Simulation summary

Sr2ZnO3 in Immm, #71 | DFT (PBEsol) (remark: doubtful) | hole mass (harmonic mean over directions): 1.290 m_e